compound; case; functional; remark; core-level Hf 4f7/2 binding-energy shift (relative to the substrate's own line) [eV]; initial-state part of the Hf 4f7/2 shift (relative to the substrate's own line) [eV]; final-state (screening) part of the Hf 4f7/2 shift (relative to the substrate's own line) [eV]
(-111)-oriented monoclinic HfO₂ after surface hydroxylation (2.3 × 10¹⁴ terminal and 2.3 × 10¹⁴ bridging OH groups/cm²); "surface Hf atom (bonded to 6 O, and to O of the adsorbate; 1.5 Å below the adsorbate-free surface's top heavy atom) beside the adsorbed product of the step O-ZnEt* + H2O → O-Zn(OH)* + C2H6 (earlier: ZnEt2 binds at O-H and loses Et as C2H6), surface concentration Γ = 0.76 nm⁻²"; r2SCAN ΔSCF on r2SCAN+rVV10 geometries; "its lab check passed, but had no case like this; the product may have lower forms; less sure for a transition metal in a compound"; 0.13; 0.01; 0.12